Computed values

*SiHI2 → *SiHI + *I on Mo5Si3(110) (Si-terminated)
functional: r2SCAN+rVV10//rev-vdW-DF2
remark: the same calculation in rev-vdW-DF2 missed its lab check
intrinsic activation energy of the surface step, from the adsorbed reactant: 0.49 eV

trinickel silicide (Ni3Si) (space group Pm-3m, no. 221), vacancy-mediated migration of molybdenum, occupying the Ni lattice site, associated with a missing Ni atom
functional: r²SCAN
remark: this method missed its lab check; an upper bound
Q at fixed vacancy concentration: 0.82 eV

Si-substituted BP (F-43m, B-site dopant fraction 6.25%, dopant concentration 2.7×10²¹ cm⁻³), periodic neutral impurities, r2SCAN lattice of the undoped host, spin-orbit coupling neglected
functional: r²SCAN
remark: the same calculation in HSE06 missed its lab check
calculated electron-induced band gap change in the pristine host (jellium model, equal carrier density): -0.020 eV
conductivity effective mass of the undoped host with an equal electron concentration in jellium: 0.443 m_0
unscreened ħω_p (undoped host, same electron count, jellium background): 2.89 eV

HZO (HfZrO4) (space group P-1, no. 2), silver at the hafnium position, alloy with an ordered atomic arrangement
functional: DD-RSH-CAM
remark: less sure for a partly filled d or f shell
charge-state transition level (1+/1-) referenced to the VBM: 2.05 eV
charge-state transition level (1+/1-) under the CBM: 4.47 eV
charge-state transition level (1-/2-) referenced to the VBM: 2.39 eV
charge-state transition level (1-/2-) under the CBM: 4.14 eV
charge-state transition level (2-/3-) referenced to the VBM: 3.38 eV
charge-state transition level (2-/3-) under the CBM: 3.15 eV

pristine copper (111) substrate, surface Cu atom (bonded to 9 Cu, and to C of the adsorbate; 0.1 Å above the adsorbate-free surface's top heavy atom; one of 3 alike) beside the adsorbed product of the step AlMe3 → AlMe2* + Me*, θ = 1.14 nm⁻²
functional: r2SCAN+rVV10
remark: the product may have lower forms
shortest Cu-Cu bond distance: 2.51 Å
d_max(Cu–Cu): 2.57 Å
surface–adsorbate Cu–C bond length: 2.21 Å

aqueous reaction HOCl + H16OSi10 (SMILES O[SiH]1[SiH]2[SiH2][SiH]3[SiH2][SiH]([SiH2]2)[SiH2][SiH]1[SiH2]3) → HCl + H16O2Si10 (SMILES O[Si]1(O)[SiH]2[SiH2][SiH]3[SiH2][SiH]([SiH2]2)[SiH2][SiH]1[SiH2]3), purely implicit solvation in pure water, undissociated molecules at 1 M
functional: PBE0-D3(BJ)/SMD//B3LYP-D4
remark: checked against only a few measurements
Gibbs free energy of reaction at 25 °C: -341.4 kJ mol⁻¹

Cl adatom on Si-terminated NiSi2(111) at an Si precoverage of 13.0 nm⁻², supercell area of 1.15 nm²
functional: optB88-vdW//rev-vdW-DF2
remark: the same calculation in rev-vdW-DF2 missed its lab check on clean surfaces
E_ads (negative if bound): -3.62 eV
change in adsorption energy relative to the clean surface (positive = weaker binding): -0.06 eV

removal of one neutral chlorine atom from BCl2(NC4H8)⁺ in vacuum to leave BCl(NC4H8)⁺, ligand: pyrrolidino
functional: ωB97M-V//ωB97X-D3(BJ)
remark: not checked against measurements
D(0 K): 2.57 eV

fluorinated monoclinic HfO2(001) surface with 7.6 bridging F atoms per nm², surface O atom (bonded to H and 2 Hf; 0.1 Å below the adsorbate-free surface's top heavy atom) beside reacted hexafluoroacetylacetone (enol) (split into C5HF6O2 (on Hf) and H (on O)), θ = 0.95 nm⁻²
functional: r2SCAN ΔSCF on r2SCAN+rVV10 geometries
remark: its lab check passed, but had no case like this; one of several forms of this termination; the surface is metastable, as it has a lower form; other products may be lower
O 1s binding energy (referenced to the vacuum level of the adsorbate-free surface, calibrated to one measured line): 538.38 eV
ΔBE(O 1s) vs. the substrate peak: 1.94 eV
initial-state term of ΔEB(O 1s) relative to the substrate line: 0.82 eV
ΔBE_final(O 1s) vs. substrate peak: 1.12 eV

β-phase Si3N4 (0001) surface with areal densities of 6.0 NH2/nm² and 6.0 NH/nm², band of the C-H stretch of CH2 bonded to C and N (mixed with the C-H stretch of CH3 bonded to N; the lower in wavenumber of 2 such; 4 modes per cell) at the reacting site after the step N-H* + Hf(NEtMe)4 → N-Hf(NEtMe)3* + HNEtMe, 1.5 nm² surface cell
functional: rev-vdW-DF2
remark: not checked against measurements; the product may have lower forms
IR intensity per cell with the field normal to the surface: 28 km/mol

otherwise H-covered Si(110), band of the bend of SiH bonded to three Si (4 modes per cell) at the reacting site before the step Cl* + H* → HCl(g) (at two bonded surface atoms (Ge-Cl and Ge-H)), 1.3 nm² cell
functional: r2SCAN+rVV10
remark: not checked against measurements
IR intensity per cell with the field normal to the surface: 1.7 km/mol

molybdenum phosphide (MoP) (space group P-6m2, no. 187), Re_i migration
functional: optB86b-vdW on r2SCAN geometries
remark: not checked against measurements
activation energy for migration within the (001) plane: 0.69 eV
migration barrier in all three dimensions: 1.10 eV
highest saddle-point energy along the Re diffusion path relative to bulk Re: 8.08 eV